First-principles data

r2SCAN meta-GGA run on amorphous InGaZnO4 generated with a cooling rate of 270 K/ps, Ga atom (bonded to 5 O; to 4 O without the defect; 2.55 Å from the defect) at interstitial H (charge -1; as a hydroxyl; nearest metals Ga at 2.6 Å, Zn at 2.6 Å, Ga at 2.7 Å, Zn at 2.7 Å and In at 3.0 Å) (remark: such values missed their lab check; a learned potential made the glass; it may ionize in a larger cell; metals trap two of the electrons, and in HSE06 such forms are almost never as stable as charge +1; includes a lasting rearrangement of the glass; the sign means little, as η is near 1) finished: C_Q(⁷¹Ga) = -11.3 MHz, η (EFG) = 0.99